| Compound | Space group | Method | Remark | Theoretical energy gap [eV] |
|---|---|---|---|---|
| Cs3Y2I9 | P63/mmc | hybrid DFT (HSE06) | - | 3.60 |
| CaNdAlO4 | I4mm | hybrid DFT (HSE06) | 4f levels left out | 4.61 |
| Na2BaBi3ReO13 | P-3 | hybrid DFT (HSE06) | - | 2.66 |
| Si6N7 | P6/m, hexagonal | DFT (r2SCAN) | - | 2.86 |
| ZrIn2CdS6 | I41/amd, tetragonal | hybrid DFT (HSE06) | - | 1.72 |
| GdGe26Si26Sb | R3m, rhombohedral | hybrid DFT (HSE06) | - | 0.78 |
| Ga3AsS3 | Cmc21, orthorhombic | hybrid DFT (HSE06) | - | 2.57 |
| BiMgSbO6 | P42nm | hybrid DFT (HSE06) | - | 1.79 |